Computed values

a single Cu adatom on Cu(111) with Ge in a quarter of its top layer by transition-state theory on r²SCAN+rVV10 (remark: not checked against measurements; the added element's arrangement is assumed) → hopping rate per path in the easiest direction at 25 °C 2.5e+10 s⁻¹, hopping rate per path in the easiest direction at 100 °C 5.7e+10 s⁻¹
isolated Cu adatom on Ru(0001) whose top layer contains Mo at a fraction of 1/4 by transition-state theory on RPBE with r²SCAN+rVV10's prefactor (remark: not checked against measurements; the added element's arrangement is assumed) → hopping rate per path in the easiest direction at 25 °C 1.6e+09 s⁻¹, hopping rate per path in the easiest direction at 100 °C 6.6e+09 s⁻¹, hopping rate per path in the easiest direction at 250 °C 3.4e+10 s⁻¹, hopping rate per path in the easiest direction at 400 °C 8.3e+10 s⁻¹
Mo self-adatom on Mo(110) with 25 at.% Ni in the outermost layer by transition-state theory on r²SCAN+rVV10 (remark: not checked against measurements; the added element's arrangement is assumed) → hopping rate per path in the easiest direction at 25 °C 5.2e-06 s⁻¹, hopping rate per path in the easiest direction at 100 °C 0.019 s⁻¹, hopping rate per path in the easiest direction at 250 °C 230 s⁻¹, hopping rate per path in the easiest direction at 400 °C 41000 s⁻¹